Relaxed structures from a DFT study of the reaction O-SnMe(NMe2)2* + H2O → O-SnMe(NMe2)(OH)* + HNMe2 (co-reactant's ligand exchange; following O-H* + SnMe(NMe2)3 → O-SnMe(NMe2)2* + HNMe2; the grafted Sn is bonded to one O and one OH of the surface) on hydroxylated β-Ga2O3(010), with 5.8 terminal OH and 5.8 bridging OH per nm²

They can include metastable forms and reference structures, such as a clean host or a free molecule. Learned potentials proposed many of the starting structures, and made any amorphous part.

A slab (C5Ga48H46N2O88Sn), relaxed in r2SCAN+rVV10 with the first 64 atoms held:
190
Lattice="11.595 0 0 -2.9132 11.8541 0 0 0 27.5" pbc="T T F"
H 0.086 2.013 6
H 5.876 2.017 6.003
H 3.481 5.823 6.08
H 9.279 5.826 6.08
H 0.776 6.104 6.14
H 6.575 6.106 6.142
H 3.143 9.469 6.338
H 8.938 9.467 6.337
O 2.661 6.245 6.366
O 8.458 6.245 6.366
O -0.102 5.953 6.536
O 5.697 5.956 6.538
O 2.764 10.25 6.752
O 8.56 10.249 6.75
O -0.211 1.915 6.909
O 5.583 1.913 6.912
H -0.789 7.461 7.334
H 5.008 7.463 7.335
H 4.661 0.448 7.402
H 10.461 0.448 7.402
H -1.98 11.414 7.382
H 3.818 11.414 7.382
H 4.384 3.201 7.571
H 10.173 3.206 7.567
Ga 0.117 4.928 8.009
Ga 5.914 4.929 8.009
Ga 2.827 6.977 7.999
Ga 8.624 6.977 8
O 1.466 0.061 8.066
O 7.262 0.062 8.067
O -1.32 7.886 8.054
O 4.476 7.888 8.054
O 1.3 11.826 8.138
O 7.098 11.827 8.137
O 1.547 3.789 8.156
O 7.344 3.789 8.156
O 4.306 3.982 8.152
O 10.102 3.982 8.155
O 1.374 8.075 8.206
O 7.172 8.075 8.206
Ga 1.709 9.922 8.244
Ga 7.506 9.922 8.244
Ga 1.116 1.959 8.26
Ga 6.912 1.959 8.261
Ga 2.921 4.041 9.534
Ga 8.717 4.042 9.535
Ga 4.236 1.048 9.644
Ga 10.034 1.049 9.644
O 2.686 2.036 9.598
O 8.483 2.036 9.598
O 0.06 5.902 9.586
O 5.857 5.903 9.587
O 2.857 5.961 9.554
O 8.654 5.961 9.554
Ga -0.03 7.827 9.558
Ga 5.768 7.827 9.558
O 0.17 9.834 9.603
O 5.967 9.835 9.604
Ga -1.381 10.825 9.586
Ga 4.416 10.825 9.586
O 2.834 9.941 9.747
O 8.632 9.941 9.747
O 0.026 1.931 9.768
O 5.823 1.93 9.769
O 4.155 3.979 11.046
O -1.289 7.876 11.043
O 1.539 3.848 11.122
O 7.342 3.863 11.146
O 9.937 3.988 11.073
Ga -0.041 4.839 11.07
Ga 5.764 4.853 11.091
Ga 2.911 7.006 11.067
Ga 8.693 7.002 11.073
O 4.519 7.876 11.061
O 1.333 8.007 11.14
O 7.127 8.008 11.144
O 4.395 11.827 11.146
O 4.278 0.044 11.181
O 10.064 0.042 11.181
Ga 1.324 1.871 11.214
Ga 7.128 1.889 11.212
Ga 1.548 9.987 11.203
Ga 7.346 9.98 11.21
O -1.4 11.816 11.151
Ga 2.976 4.039 12.548
O 2.769 2.056 12.643
Ga 8.782 4.069 12.621
O 0.038 5.886 12.584
O 5.841 5.891 12.613
O 2.823 5.953 12.575
O 8.618 5.984 12.608
Ga -0.119 7.804 12.562
Ga 5.679 7.807 12.622
O 0.097 9.799 12.634
O 5.892 9.797 12.646
Ga 4.355 1.081 12.704
Ga 10.136 1.064 12.716
O 0.151 1.927 12.726
O 5.962 1.949 12.732
O 8.563 2.075 12.66
O 2.715 9.941 12.733
O 8.509 9.931 12.735
Ga -1.48 10.803 12.695
Ga 4.328 10.809 12.684
O 4.285 3.96 14.003
O -1.376 7.878 14.041
O 1.589 3.861 14.135
O 9.991 4.017 14.111
Ga 0.012 4.839 14.09
Ga 2.844 6.95 14.116
Ga 8.618 7.01 14.131
O 4.427 7.842 14.078
O 4.272 0.05 14.226
O 10.054 0.016 14.223
Ga 1.397 1.89 14.235
Ga 7.228 1.927 14.211
O 7.399 3.936 14.239
Ga 5.838 4.912 14.164
O 1.294 7.968 14.161
O 7.057 7.969 14.192
Ga 7.218 9.941 14.218
Ga 1.442 9.977 14.192
O -1.416 11.835 14.235
O 4.369 11.842 14.213
Ga 3.157 3.991 15.473
Ga -0.193 7.861 15.508
O 8.576 2.122 15.631
O 2.804 2.164 15.644
O 2.755 5.803 15.583
O 0.099 5.958 15.552
O 0.072 9.734 15.56
O 5.807 9.738 15.617
O 0.062 1.912 15.657
O 5.907 1.928 15.699
Ga 8.858 4.01 15.734
O 5.761 5.937 15.696
O 8.707 5.989 15.706
Ga 5.457 7.878 15.748
O 8.544 9.945 15.691
Ga 10.026 1.019 15.77
Ga 4.249 1.053 15.773
O 2.708 9.964 15.765
Ga -1.388 10.809 15.772
Ga 4.378 10.845 15.759
H -0.123 2.774 16.11
H -0.269 5.458 16.312
H 3.189 6.444 16.274
H 9.35 6.424 16.307
H 6.473 1.508 16.381
H 8.018 10.339 16.422
H 2.152 10.435 16.435
H 3.216 8.385 16.634
O 10.509 3.975 16.761
O 3.819 7.636 16.758
O 4.295 4.103 17.054
O -1.016 7.585 17.141
H 8.292 7.834 17.085
O 10.176 0.024 17.286
O 4.405 0.063 17.294
O 4.357 11.825 17.301
O -1.228 11.479 17.443
Sn 5.904 5.479 17.646
H -1.21 8.402 17.609
H 0.588 11.736 17.623
H 0.914 0.148 17.69
H 4.082 3.436 17.716
H 10.424 3.809 17.701
N 7.693 4.281 17.698
N 6.292 7.63 17.731
H 3.501 11.711 17.741
H 6.379 11.73 17.654
H 6.434 2.576 17.895
C 7.663 8.103 17.919
H 7.651 9.195 18
H 8.136 2.272 18.225
H 9.115 5.807 18.216
C 7.329 2.998 18.345
H 5.43 9.363 18.565
C 8.575 4.979 18.668
H 8.107 7.725 18.849
C 5.506 8.293 18.793
H 4.502 7.893 18.866
H 9.3 4.274 19.089
H 7.138 3.136 19.415
H 8.008 5.355 19.531
C 5.081 5.234 19.63
H 4.073 5.645 19.616
H 6.018 8.193 19.757
H 5.036 4.174 19.877
H 5.676 5.762 20.373

A slab (C5Ga48H48N2O89Sn), relaxed in r2SCAN+rVV10 with the first 64 atoms held:
193
Lattice="11.595 0 0 -2.9132 11.8541 0 0 0 27.5" pbc="T T F"
H 0.086 2.013 6
H 5.876 2.017 6.003
H 3.481 5.823 6.08
H 9.279 5.826 6.08
H 0.776 6.104 6.14
H 6.575 6.106 6.142
H 3.143 9.469 6.338
H 8.938 9.467 6.337
O 2.661 6.245 6.366
O 8.458 6.245 6.366
O -0.102 5.953 6.536
O 5.697 5.956 6.538
O 2.764 10.25 6.752
O 8.56 10.249 6.75
O -0.211 1.915 6.909
O 5.583 1.913 6.912
H -0.789 7.461 7.334
H 5.008 7.463 7.335
H 4.661 0.448 7.402
H 10.461 0.448 7.402
H -1.98 11.414 7.382
H 3.818 11.414 7.382
H 4.384 3.201 7.571
H 10.173 3.206 7.567
Ga 0.117 4.928 8.009
Ga 5.914 4.929 8.009
Ga 2.827 6.977 7.999
Ga 8.624 6.977 8
O 1.466 0.061 8.066
O 7.262 0.062 8.067
O -1.32 7.886 8.054
O 4.476 7.888 8.054
O 1.3 11.826 8.138
O 7.098 11.827 8.137
O 1.547 3.789 8.156
O 7.344 3.789 8.156
O 4.306 3.982 8.152
O 10.102 3.982 8.155
O 1.374 8.075 8.206
O 7.172 8.075 8.206
Ga 1.709 9.922 8.244
Ga 7.506 9.922 8.244
Ga 1.116 1.959 8.26
Ga 6.912 1.959 8.261
Ga 2.921 4.041 9.534
Ga 8.717 4.042 9.535
Ga 4.236 1.048 9.644
Ga 10.034 1.049 9.644
O 2.686 2.036 9.598
O 8.483 2.036 9.598
O 0.06 5.902 9.586
O 5.857 5.903 9.587
O 2.857 5.961 9.554
O 8.654 5.961 9.554
Ga -0.03 7.827 9.558
Ga 5.768 7.827 9.558
O 0.17 9.834 9.603
O 5.967 9.835 9.604
Ga -1.381 10.825 9.586
Ga 4.416 10.825 9.586
O 2.834 9.941 9.747
O 8.632 9.941 9.747
O 0.026 1.931 9.768
O 5.823 1.93 9.769
O -1.293 7.873 11.04
O 1.542 3.849 11.127
O 4.149 3.981 11.057
O 9.935 3.986 11.075
Ga -0.038 4.832 11.066
Ga 5.757 4.856 11.097
Ga 2.913 7.003 11.07
Ga 8.689 7.001 11.073
O 4.521 7.874 11.063
O 1.332 8.001 11.135
O 7.125 8.007 11.139
O -1.396 11.819 11.147
O 4.393 11.833 11.145
O 4.283 0.043 11.18
O 10.061 0.045 11.181
Ga 1.328 1.876 11.21
Ga 7.122 1.893 11.215
O 7.339 3.863 11.153
Ga 1.548 9.984 11.198
Ga 7.344 9.981 11.204
O 2.768 2.051 12.636
Ga 2.981 4.041 12.584
Ga 8.779 4.071 12.619
O 0.032 5.878 12.582
O 5.83 5.89 12.62
O 2.819 5.957 12.581
O 8.61 5.979 12.608
Ga -0.117 7.795 12.553
Ga 5.682 7.809 12.627
O 0.101 9.787 12.626
O 5.893 9.806 12.637
Ga 4.353 1.081 12.704
Ga 10.137 1.068 12.713
O 0.15 1.931 12.723
O 5.96 1.951 12.745
O 8.562 2.083 12.671
O 2.725 9.923 12.718
O 8.515 9.935 12.719
Ga -1.472 10.798 12.685
Ga 4.327 10.808 12.678
O -1.371 7.869 14.033
O 4.239 3.974 14.051
O 9.976 4.029 14.125
Ga 0.012 4.832 14.084
Ga 2.869 6.946 14.123
Ga 8.615 7.013 14.127
O 4.432 7.875 14.084
O 4.289 0.012 14.198
O 10.054 0.014 14.219
Ga 1.413 1.883 14.218
Ga 7.231 1.928 14.218
O 1.581 3.857 14.157
Ga 5.791 4.925 14.183
O 1.303 7.955 14.16
O 7.071 7.989 14.158
Ga 7.227 9.941 14.196
Ga 1.451 9.951 14.174
O -1.423 11.823 14.225
O 4.37 11.843 14.21
O 7.361 3.93 14.281
Ga -0.183 7.86 15.493
O 0.053 1.916 15.649
O 2.828 2.088 15.581
O 8.58 2.124 15.642
Ga 3.111 3.98 15.603
O 2.822 5.834 15.604
O 0.119 5.947 15.563
O 0.075 9.732 15.551
O 5.831 9.753 15.625
O 5.901 1.848 15.746
Ga 8.834 4.022 15.739
O 5.835 6.017 15.67
O 8.723 6 15.704
O 8.553 9.921 15.669
O 2.715 9.953 15.749
Ga 4.381 10.831 15.745
Ga 4.223 0.956 15.771
Ga 10.022 1.004 15.769
Ga 5.461 7.904 15.768
Ga -1.391 10.8 15.762
H -0.197 2.791 16.036
H -0.373 5.522 16.292
H 3.22 6.498 16.294
H 9.338 6.46 16.319
H 6.47 1.376 16.406
H 8.022 10.28 16.409
H 2.153 10.411 16.428
H 5.21 3.2 16.476
H 3.219 8.422 16.611
O 10.508 3.981 16.796
O 3.834 7.693 16.788
O 4.627 3.897 16.855
H 0.914 4.186 17.12
O -1.017 7.57 17.121
H 8.29 7.88 17.083
O 10.198 0.037 17.3
H 1.715 2.87 17.278
O 1.809 3.837 17.281
O 1.479 11.806 17.28
O 4.343 11.848 17.272
O -1.28 11.496 17.428
Sn 5.9 5.463 17.608
H -1.211 8.381 17.601
H 0.589 11.654 17.648
H 0.781 0.001 17.708
H 10.349 3.722 17.707
N 7.715 4.301 17.715
H 6.405 11.726 17.671
N 6.309 7.63 17.76
H 3.525 11.664 17.758
H 6.545 2.527 17.943
C 7.668 8.134 17.928
H 7.633 9.227 18.009
H 9.093 5.879 18.202
H 8.249 2.341 18.331
C 7.397 3.022 18.395
H 5.434 9.331 18.645
C 8.575 5.046 18.67
C 5.527 8.256 18.843
H 4.529 7.843 18.918
H 8.138 7.77 18.85
H 9.323 4.378 19.109
H 3.832 5.537 19.31
H 7.162 3.191 19.452
C 4.855 5.198 19.467
H 7.992 5.425 19.521
H 4.843 4.131 19.677
H 6.049 8.14 19.802
H 5.31 5.757 20.282

A slab (C5Ga48H48N2O89Sn), relaxed in r2SCAN+rVV10 with the first 64 atoms held:
193
Lattice="11.595 0 0 -2.9132 11.8541 0 0 0 27.5" pbc="T T F"
H 0.086 2.013 6
H 5.876 2.017 6.003
H 3.481 5.823 6.08
H 9.279 5.826 6.08
H 0.776 6.104 6.14
H 6.575 6.106 6.142
H 3.143 9.469 6.338
H 8.938 9.467 6.337
O 2.661 6.245 6.366
O 8.458 6.245 6.366
O -0.102 5.953 6.536
O 5.697 5.956 6.538
O 2.764 10.25 6.752
O 8.56 10.249 6.75
O -0.211 1.915 6.909
O 5.583 1.913 6.912
H -0.789 7.461 7.334
H 5.008 7.463 7.335
H 4.661 0.448 7.402
H 10.461 0.448 7.402
H -1.98 11.414 7.382
H 3.818 11.414 7.382
H 4.384 3.201 7.571
H 10.173 3.206 7.567
Ga 0.117 4.928 8.009
Ga 5.914 4.929 8.009
Ga 2.827 6.977 7.999
Ga 8.624 6.977 8
O 1.466 0.061 8.066
O 7.262 0.062 8.067
O -1.32 7.886 8.054
O 4.476 7.888 8.054
O 1.3 11.826 8.138
O 7.098 11.827 8.137
O 1.547 3.789 8.156
O 7.344 3.789 8.156
O 4.306 3.982 8.152
O 10.102 3.982 8.155
O 1.374 8.075 8.206
O 7.172 8.075 8.206
Ga 1.709 9.922 8.244
Ga 7.506 9.922 8.244
Ga 1.116 1.959 8.26
Ga 6.912 1.959 8.261
Ga 2.921 4.041 9.534
Ga 8.717 4.042 9.535
Ga 4.236 1.048 9.644
Ga 10.034 1.049 9.644
O 2.686 2.036 9.598
O 8.483 2.036 9.598
O 0.06 5.902 9.586
O 5.857 5.903 9.587
O 2.857 5.961 9.554
O 8.654 5.961 9.554
Ga -0.03 7.827 9.558
Ga 5.768 7.827 9.558
O 0.17 9.834 9.603
O 5.967 9.835 9.604
Ga -1.381 10.825 9.586
Ga 4.416 10.825 9.586
O 2.834 9.941 9.747
O 8.632 9.941 9.747
O 0.026 1.931 9.768
O 5.823 1.93 9.769
O -1.291 7.872 11.043
O 1.542 3.85 11.127
O 4.151 3.981 11.054
O 9.935 3.987 11.072
Ga -0.039 4.834 11.068
Ga 5.759 4.856 11.095
Ga 2.913 7.002 11.071
Ga 8.69 7.001 11.074
O 4.52 7.875 11.062
O 1.332 8 11.136
O 7.125 8.008 11.141
O -1.396 11.818 11.148
O 4.393 11.832 11.144
O 4.282 0.041 11.179
O 10.062 0.045 11.182
Ga 1.328 1.875 11.209
Ga 7.123 1.892 11.215
O 7.339 3.863 11.152
Ga 1.548 9.982 11.198
Ga 7.345 9.982 11.205
O 2.768 2.052 12.633
Ga 2.982 4.039 12.575
Ga 8.78 4.071 12.616
O 0.034 5.875 12.585
O 5.832 5.892 12.618
O 2.822 5.955 12.583
O 8.61 5.983 12.611
Ga -0.117 7.792 12.558
Ga 5.682 7.811 12.625
O 0.102 9.786 12.627
O 5.895 9.807 12.642
Ga 4.352 1.08 12.702
Ga 10.136 1.07 12.714
O 0.151 1.932 12.722
O 5.959 1.95 12.744
O 8.56 2.08 12.665
O 2.727 9.92 12.717
O 8.515 9.934 12.721
Ga -1.471 10.795 12.685
Ga 4.327 10.809 12.679
O 4.248 3.973 14.042
O -1.366 7.87 14.043
O 9.976 4.017 14.11
Ga 0.008 4.828 14.092
Ga 2.867 6.941 14.128
Ga 8.619 7.013 14.133
O 4.434 7.867 14.084
O 4.296 0.007 14.196
O 10.064 0.025 14.225
Ga 1.405 1.88 14.217
Ga 7.232 1.928 14.217
O 1.586 3.857 14.16
Ga 5.801 4.922 14.176
O 1.308 7.957 14.16
O 7.07 7.99 14.169
Ga 1.455 9.946 14.174
Ga 7.23 9.95 14.2
O -1.42 11.823 14.225
O 4.367 11.843 14.211
O 7.365 3.926 14.273
O 0.131 5.956 15.544
Ga -0.175 7.854 15.506
O 2.838 2.086 15.561
O 8.576 2.115 15.637
Ga 3.104 3.977 15.567
O 2.827 5.826 15.613
O 0.082 9.733 15.553
O 5.834 9.758 15.623
O 0.074 1.944 15.669
Ga 8.841 4.013 15.736
O 5.838 6.006 15.669
O 8.719 5.993 15.706
O 8.555 9.925 15.673
Ga 4.386 10.836 15.749
Ga 4.232 0.951 15.764
Ga 10.043 1.029 15.773
O 5.896 1.866 15.753
Ga 5.485 7.903 15.751
O 2.724 9.944 15.754
Ga -1.386 10.797 15.76
H -0.187 2.829 16.057
H -0.196 5.457 16.322
H 9.383 6.409 16.296
H 3.246 6.487 16.296
H 6.47 1.394 16.409
H 8.024 10.3 16.407
H 2.159 10.395 16.432
H 5.176 3.203 16.529
H 3.247 8.402 16.629
O 10.495 3.975 16.734
O 3.866 7.672 16.789
O 4.596 3.912 16.892
O -0.976 7.578 17.147
H 8.337 7.848 17.091
H 1.695 2.777 17.204
O 10.212 0.039 17.293
O 1.477 11.824 17.289
O 4.342 11.851 17.275
O 1.88 3.714 17.399
O -1.277 11.517 17.419
Sn 5.922 5.484 17.61
H -1.166 8.395 17.618
H 0.583 11.664 17.644
H 0.777 0.007 17.698
H 10.467 3.806 17.677
N 7.709 4.298 17.724
H 6.419 11.732 17.665
N 6.343 7.639 17.75
H 3.522 11.668 17.758
C 7.711 8.12 17.927
H 6.525 2.533 17.959
H 2.637 3.679 18.002
H 7.694 9.213 18.002
H 9.112 5.857 18.195
H 8.231 2.337 18.334
C 7.383 3.023 18.405
H 5.491 9.361 18.614
C 8.595 5.027 18.667
C 5.566 8.287 18.824
H 8.164 7.753 18.856
H 4.561 7.891 18.898
H 9.342 4.343 19.082
H 3.856 5.628 19.331
H 7.158 3.191 19.465
C 4.867 5.246 19.473
H 8.033 5.405 19.533
H 4.83 4.182 19.698
H 6.082 8.174 19.786
H 5.341 5.794 20.286

A slab (C5Ga48H48N2O89Sn), relaxed in r2SCAN+rVV10 with the first 64 atoms held:
193
Lattice="11.595 0 0 -2.9132 11.8541 0 0 0 27.5" pbc="T T F"
H 0.086 2.013 6
H 5.876 2.017 6.003
H 3.481 5.823 6.08
H 9.279 5.826 6.08
H 0.776 6.104 6.14
H 6.575 6.106 6.142
H 3.143 9.469 6.338
H 8.938 9.467 6.337
O 2.661 6.245 6.366
O 8.458 6.245 6.366
O -0.102 5.953 6.536
O 5.697 5.956 6.538
O 2.764 10.25 6.752
O 8.56 10.249 6.75
O -0.211 1.915 6.909
O 5.583 1.913 6.912
H -0.789 7.461 7.334
H 5.008 7.463 7.335
H 4.661 0.448 7.402
H 10.461 0.448 7.402
H -1.98 11.414 7.382
H 3.818 11.414 7.382
H 4.384 3.201 7.571
H 10.173 3.206 7.567
Ga 0.117 4.928 8.009
Ga 5.914 4.929 8.009
Ga 2.827 6.977 7.999
Ga 8.624 6.977 8
O 1.466 0.061 8.066
O 7.262 0.062 8.067
O -1.32 7.886 8.054
O 4.476 7.888 8.054
O 1.3 11.826 8.138
O 7.098 11.827 8.137
O 1.547 3.789 8.156
O 7.344 3.789 8.156
O 4.306 3.982 8.152
O 10.102 3.982 8.155
O 1.374 8.075 8.206
O 7.172 8.075 8.206
Ga 1.709 9.922 8.244
Ga 7.506 9.922 8.244
Ga 1.116 1.959 8.26
Ga 6.912 1.959 8.261
Ga 2.921 4.041 9.534
Ga 8.717 4.042 9.535
Ga 4.236 1.048 9.644
Ga 10.034 1.049 9.644
O 2.686 2.036 9.598
O 8.483 2.036 9.598
O 0.06 5.902 9.586
O 5.857 5.903 9.587
O 2.857 5.961 9.554
O 8.654 5.961 9.554
Ga -0.03 7.827 9.558
Ga 5.768 7.827 9.558
O 0.17 9.834 9.603
O 5.967 9.835 9.604
Ga -1.381 10.825 9.586
Ga 4.416 10.825 9.586
O 2.834 9.941 9.747
O 8.632 9.941 9.747
O 0.026 1.931 9.768
O 5.823 1.93 9.769
O -1.291 7.869 11.046
O 1.542 3.849 11.125
O 4.152 3.978 11.052
O 9.935 3.99 11.074
Ga -0.037 4.834 11.069
Ga 5.757 4.857 11.096
Ga 2.914 7.009 11.06
Ga 8.689 7.001 11.073
O 4.521 7.883 11.058
O 1.331 8 11.136
O 7.126 8.011 11.142
O -1.397 11.817 11.148
O 4.391 11.831 11.146
O 4.281 0.04 11.181
O 10.063 0.049 11.183
Ga 1.327 1.874 11.213
Ga 7.122 1.892 11.215
O 7.338 3.865 11.151
Ga 1.547 9.982 11.2
Ga 7.346 9.987 11.207
O 2.769 2.049 12.633
Ga 2.983 4.037 12.573
Ga 8.778 4.074 12.617
O 0.037 5.871 12.591
O 5.829 5.899 12.616
O 2.828 5.955 12.563
O 8.603 5.985 12.61
Ga -0.119 7.787 12.561
Ga 5.686 7.82 12.619
O 0.098 9.779 12.631
O 5.897 9.814 12.639
Ga 4.35 1.074 12.708
Ga 10.136 1.077 12.715
O 0.155 1.932 12.728
O 5.956 1.95 12.741
O 8.558 2.085 12.667
O 2.721 9.916 12.723
O 8.515 9.935 12.727
Ga -1.471 10.796 12.686
Ga 4.323 10.807 12.681
O 4.252 3.968 14.034
O 1.592 3.859 14.15
O 9.971 4.033 14.117
Ga 0.013 4.82 14.095
Ga 2.877 6.958 14.09
Ga 8.608 7.011 14.134
O -1.364 7.838 14.054
O 4.438 7.888 14.072
O 4.293 0.007 14.206
O 10.056 0.037 14.227
Ga 1.417 1.876 14.228
Ga 7.218 1.93 14.216
Ga 5.794 4.93 14.176
O 1.298 7.939 14.165
O 7.069 8 14.175
Ga 1.447 9.944 14.182
Ga 7.228 9.966 14.206
O -1.412 11.818 14.226
O 4.357 11.846 14.21
O 7.359 3.934 14.269
Ga -0.173 7.827 15.511
O 2.832 2.099 15.574
O 8.553 2.123 15.639
Ga 3.108 3.969 15.561
O 2.855 5.85 15.566
O 0.135 5.893 15.615
O 0.074 9.708 15.551
O 5.826 9.77 15.618
O 0.073 1.907 15.653
Ga 8.818 4.014 15.731
O 5.831 6.017 15.666
O 8.698 5.996 15.712
Ga 5.498 7.915 15.74
O 8.545 9.946 15.683
Ga 4.374 10.843 15.749
Ga 4.219 0.961 15.776
Ga 10.023 1.044 15.776
O 5.884 1.88 15.753
O 2.719 9.935 15.756
Ga -1.382 10.791 15.761
H -0.029 2.744 16.157
H 3.289 6.526 16.243
H -0.425 5.403 16.273
H 9.334 6.426 16.321
H 6.461 1.413 16.408
H 8.022 10.341 16.414
H 2.156 10.4 16.43
H 5.159 3.221 16.541
H 3.253 8.402 16.619
O 10.434 3.995 16.772
O 3.87 7.67 16.783
O 4.574 3.931 16.893
H 1.413 5.016 17.054
H 8.338 7.861 17.091
O 1.764 4.126 17.239
O -0.967 7.561 17.16
O 10.177 0.044 17.287
O 1.489 11.805 17.279
O 4.325 11.852 17.277
O -1.221 11.449 17.438
Sn 5.885 5.508 17.612
H -1.163 8.387 17.614
H 0.588 11.645 17.626
H 0.94 0.148 17.679
H 10.35 3.873 17.718
N 6.34 7.66 17.744
H 3.492 11.683 17.743
H 6.381 11.746 17.655
N 7.651 4.308 17.755
C 7.711 8.132 17.926
H 6.456 2.549 17.977
H 2.359 4.195 17.995
H 7.702 9.224 18.002
H 9.063 5.856 18.234
H 8.158 2.344 18.367
C 7.313 3.035 18.431
H 5.508 9.401 18.59
C 8.534 5.031 18.704
C 5.565 8.328 18.809
H 8.159 7.76 18.856
H 4.555 7.946 18.88
H 9.269 4.341 19.132
H 3.813 5.757 19.324
H 7.078 3.201 19.49
C 4.797 5.308 19.463
H 7.97 5.419 19.565
H 4.694 4.244 19.671
H 6.074 8.214 19.775
H 5.296 5.815 20.287

A slab (C5Ga48H48N2O89Sn), relaxed in r2SCAN+rVV10 with the first 64 atoms held:
193
Lattice="11.595 0 0 -2.9132 11.8541 0 0 0 27.5" pbc="T T F"
H 0.086 2.013 6
H 5.876 2.017 6.003
H 3.481 5.823 6.08
H 9.279 5.826 6.08
H 0.776 6.104 6.14
H 6.575 6.106 6.142
H 3.143 9.469 6.338
H 8.938 9.467 6.337
O 2.661 6.245 6.366
O 8.458 6.245 6.366
O -0.102 5.953 6.536
O 5.697 5.956 6.538
O 2.764 10.25 6.752
O 8.56 10.249 6.75
O -0.211 1.915 6.909
O 5.583 1.913 6.912
H -0.789 7.461 7.334
H 5.008 7.463 7.335
H 4.661 0.448 7.402
H 10.461 0.448 7.402
H -1.98 11.414 7.382
H 3.818 11.414 7.382
H 4.384 3.201 7.571
H 10.173 3.206 7.567
Ga 0.117 4.928 8.009
Ga 5.914 4.929 8.009
Ga 2.827 6.977 7.999
Ga 8.624 6.977 8
O 1.466 0.061 8.066
O 7.262 0.062 8.067
O -1.32 7.886 8.054
O 4.476 7.888 8.054
O 1.3 11.826 8.138
O 7.098 11.827 8.137
O 1.547 3.789 8.156
O 7.344 3.789 8.156
O 4.306 3.982 8.152
O 10.102 3.982 8.155
O 1.374 8.075 8.206
O 7.172 8.075 8.206
Ga 1.709 9.922 8.244
Ga 7.506 9.922 8.244
Ga 1.116 1.959 8.26
Ga 6.912 1.959 8.261
Ga 2.921 4.041 9.534
Ga 8.717 4.042 9.535
Ga 4.236 1.048 9.644
Ga 10.034 1.049 9.644
O 2.686 2.036 9.598
O 8.483 2.036 9.598
O 0.06 5.902 9.586
O 5.857 5.903 9.587
O 2.857 5.961 9.554
O 8.654 5.961 9.554
Ga -0.03 7.827 9.558
Ga 5.768 7.827 9.558
O 0.17 9.834 9.603
O 5.967 9.835 9.604
Ga -1.381 10.825 9.586
Ga 4.416 10.825 9.586
O 2.834 9.941 9.747
O 8.632 9.941 9.747
O 0.026 1.931 9.768
O 5.823 1.93 9.769
O -1.291 7.879 11.041
O 1.542 3.851 11.127
O 7.341 3.864 11.147
O 4.15 3.983 11.06
O 9.936 3.988 11.075
Ga -0.039 4.835 11.068
Ga 5.76 4.855 11.096
Ga 2.911 7.003 11.068
Ga 8.694 7.003 11.071
O 4.52 7.871 11.063
O 1.333 8.006 11.137
O 7.125 8.002 11.141
O -1.399 11.819 11.148
O 4.394 11.829 11.146
O 4.28 0.045 11.181
O 10.062 0.042 11.18
Ga 1.328 1.877 11.209
Ga 7.125 1.891 11.213
Ga 1.549 9.987 11.201
Ga 7.343 9.978 11.206
O 2.769 2.057 12.637
Ga 2.982 4.044 12.583
Ga 8.775 4.071 12.618
O 0.032 5.888 12.579
O 5.829 5.879 12.628
O 2.818 5.959 12.58
O 8.616 5.984 12.607
Ga -0.117 7.807 12.556
Ga 5.681 7.799 12.624
O 0.1 9.799 12.629
O 5.895 9.795 12.638
Ga 4.355 1.082 12.704
Ga 10.137 1.066 12.711
O 0.15 1.931 12.719
O 5.959 1.959 12.735
O 8.563 2.077 12.664
O 2.721 9.931 12.725
O 8.512 9.925 12.723
Ga -1.479 10.798 12.686
Ga 4.331 10.802 12.679
O -1.376 7.881 14.035
O 1.571 3.862 14.148
O 4.232 3.977 14.076
O 9.98 4.026 14.117
Ga 0.006 4.842 14.079
Ga 2.854 6.961 14.115
Ga 8.619 7.011 14.127
O 4.433 7.861 14.081
O 4.289 0.04 14.216
O 10.06 0.008 14.215
Ga 1.413 1.883 14.211
Ga 7.232 1.921 14.21
O 7.384 3.935 14.25
Ga 5.801 4.898 14.185
O 1.294 7.973 14.157
O 7.062 7.973 14.18
Ga 7.225 9.936 14.203
Ga 1.45 9.978 14.186
O -1.425 11.829 14.223
O 4.38 11.836 14.207
Ga -0.187 7.876 15.495
O 0.051 1.923 15.642
O 2.82 2.112 15.589
O 8.592 2.121 15.631
Ga 3.067 4.003 15.583
O 2.761 5.85 15.59
O 0.093 5.96 15.552
O 0.077 9.746 15.561
O 5.828 9.746 15.618
O 5.933 1.906 15.697
Ga 8.828 4.018 15.724
O 5.796 5.961 15.692
O 8.715 5.996 15.706
O 8.56 9.927 15.674
Ga 4.275 1.046 15.768
Ga 10.026 0.995 15.765
Ga 5.471 7.887 15.752
O 2.716 9.963 15.759
Ga -1.385 10.819 15.768
Ga 4.386 10.838 15.753
H -0.227 2.804 15.997
H -0.371 5.535 16.297
H 9.338 6.444 16.318
H 3.198 6.484 16.28
H 6.497 1.502 16.389
H 8.026 10.287 16.412
H 2.16 10.437 16.43
H 3.24 8.409 16.638
O 10.495 3.979 16.794
O 3.848 7.666 16.78
O 4.397 4.063 17.046
H 1.583 2.779 17.14
O -1.002 7.58 17.132
H 8.312 7.854 17.082
H 0.808 4.116 17.192
O 4.418 0.033 17.279
O 10.203 0.036 17.3
O 1.699 3.735 17.295
O 4.385 11.811 17.301
O -1.279 11.533 17.427
Sn 5.915 5.488 17.641
H -1.192 8.39 17.614
H 0.612 11.728 17.635
H 0.772 0.012 17.71
H 10.321 3.659 17.684
N 7.698 4.283 17.696
N 6.318 7.64 17.74
H 3.532 11.702 17.748
H 6.409 11.724 17.668
H 3.92 3.783 17.835
H 6.408 2.603 17.899
C 7.689 8.112 17.924
H 7.677 9.203 18.016
H 8.112 2.259 18.203
H 9.123 5.804 18.223
C 7.32 2.999 18.338
H 5.457 9.37 18.582
C 8.579 4.977 18.671
H 8.142 7.727 18.847
C 5.538 8.301 18.808
H 4.536 7.899 18.888
H 9.303 4.275 19.097
H 7.148 3.136 19.411
H 8.006 5.353 19.53
C 5.083 5.255 19.627
H 4.068 5.65 19.611
H 6.057 8.201 19.769
H 5.057 4.197 19.885
H 5.665 5.799 20.367
